Computed values

Within r²SCAN, CoPt3 in Pmmm is found to have a density of states within about 0.2 eV of the Fermi energy of 0.943 states/eV per atom, a ⟨v_F⟩ of 3.783 10⁵ m/s, a spin polarization around the Fermi energy of -29.46 % and a largest on-site spin moment of 2.251 Bohr magnetons. Experimentally, CoPt3 (L1_2 ordered, Pm-3m) has an ordered moment of 1.64 μB (for Co, bulk, chemically ordered, polarized neutron scattering).